First-principles data

| Formula | System | Method | Remark | Result |
|---|---|---|---|---|
| S_Al in Al$_{3}$Ta(110) (Al termination, depth 5.3 Å) | - | r²SCAN+rVV10 on rescaled rev-vdW-DF2 geometries | the same calculation in rev-vdW-DF2 missed its lab check on pure metals | substitution energy of S for Al (S referenced to gas-phase H$_{2}$S minus H$_{2}$, Al to solid Al) 1.96 eV |
| O in place of one Ir atom 3.5 Å below the Si-terminated IrSi(011) surface | axes b < a < c, O relaxes off the site | r²SCAN+rVV10 on rescaled rev-vdW-DF2 geometries | the same calculation in rev-vdW-DF2 missed its lab check on pure metals | substitution energy of O for Ir (O referenced to gas-phase H$_{2}$O minus H$_{2}$, Ir to solid Ir) 1.96 eV |
| H substituting for one Ir atom in the first layer of the Ir(111) surface | H sits at the side of the vacancy, whose formation is included | RPBE on rescaled rev-vdW-DF2 geometries | the same calculation in rev-vdW-DF2 missed its lab check on pure metals | substitution energy (H taken from gaseous ½ H2, Ir returned to solid Ir) 1.07 eV; E$_{seg}$ (vs. equivalent site 4.4 Å deep, negative when this site is preferred) -0.95 eV |
| Br in place of one Rh atom 0.5 Å below the Si-terminated MnP-type RhSi(011) surface | axes b < a < c, Br relaxes off the site | BEEF-vdW on rescaled rev-vdW-DF2 geometries | the same calculation in rev-vdW-DF2 missed its lab check on pure metals; metastable, as the impurity lies lower away from the site | ΔE for host + HBr(g) → host with Br replacing one Rh + ½ H$_{2}$(g) + Rh(s) 1.10 eV |
| Cl_Co in CoSi(100) (Co/Si-terminated, site depth 3.0 Å) | Cl does not stay on-site when relaxed | rev-vdW-DF2 | this method missed its lab check on pure metals; the clean slab may be magnetic | substitution energy with Cl referenced to HCl(g) − ½ H$_{2}$(g) and Co to ferromagnetic bulk Co 5.07 eV |
| one Ge atom filling a single Mo vacancy 1.1 Å beneath the Si-terminated (112) facet of tetragonal-phase MoSi$_{2}$ | Ge does not stay on-site when relaxed | rev-vdW-DF2 | this method missed its lab check on pure metals; metastable, as the impurity lies lower away from the site | Ge_Mo defect formation energy with chemical potentials from solid Ge and solid Mo 2.61 eV; E$_{seg}$ (vs. equivalent site 5.0 Å deep, negative when this site is preferred) -1.78 eV |
| N in place of one Si atom in the top plane of the Si-terminated C49-TiSi2(021) surface | axes a < c < b, N relaxes off the site | r²SCAN+rVV10 on rescaled rev-vdW-DF2 geometries | the same calculation in rev-vdW-DF2 missed its lab check on pure metals; the real surface would probably be partly covered by its own adatoms | E$_{form}$(N_Si) with respect to NH$_{3}$(g) − 3/2 H$_{2}$(g) and solid Si 0.10 eV; E$_{seg}$ (vs. equivalent site 5.4 Å deep, negative when this site is preferred) -2.29 eV |
| substitutional Br at a site 4.0 Å below the Rh(110) surface | - | BEEF-vdW on rescaled rev-vdW-DF2 geometries | the same calculation in rev-vdW-DF2 missed its lab check on pure metals | ΔE for host + HBr(g) → host with Br replacing one Rh + ½ H$_{2}$(g) + Rh(s) 3.03 eV; E$_{seg}$ (vs. equivalent site 5.2 Å deep, negative when this site is preferred) -0.05 eV |